We ran DFT (PBEsol) on a freestanding 0.52 nm (100) film of cubic Co (cobalt) [Fm$\bar{3}$m] (3-layer slab) and found that its largest atomic moment, m$_{max}$ is 1.84 μ_B, its minimum local magnetic moment (negative if antiparallel to the largest) is 1.59 μ_B and its net total of the atom-resolved magnetic moments (3-atom cell) is 5.27 μ_B.
When a free-standing 0.66 nm thick (100) film of CoSi [P213] (12 atomic layers, both faces Co/Si-terminated and cut 0.87 Å above the next Co/Si layer, with 5.2 H atoms/nm² adsorbed in an ordered layer on the top face) is calculated with PBEsol on rescaled r2SCAN geometries, the largest atomic moment, m$_{max}$ is 0.53 μ_B, the minimum local magnetic moment (negative if antiparallel to the largest) is -0.10 μ_B and the net total of the atom-resolved magnetic moments (13-atom cell) is 0.23 μ_B.
When a free-standing [111] nanowire (d = 0.94 nm) of cubic TiN (titanium nitride) [Fm$\bar{3}$m] (54-atom Ti$_{27}$N$_{27}$ repeat unit) is calculated with r2SCAN meta-GGA (remark: magnetic here, unlike the bulk, perhaps spuriously; functionals differ widely on its moments), the largest atomic moment, m$_{max}$ is 0.46 μ_B, the minimum local magnetic moment (negative if antiparallel to the largest) is -0.05 μ_B and the net total of the atom-resolved magnetic moments (54-atom cell) is 5.01 μ_B.
When a freestanding 0.76 nm (100) film of cubic Rh (rhodium metal) [Fm$\bar{3}$m] (4-layer slab) is calculated with r2SCAN meta-GGA (remark: magnetic here, unlike the bulk, perhaps spuriously; functionals differ widely on its moments), the largest atomic moment, m$_{max}$ is 0.62 μ_B, the minimum local magnetic moment (negative if antiparallel to the largest) is 0.20 μ_B and the net total of the atom-resolved magnetic moments (4-atom cell) is 1.64 μ_B.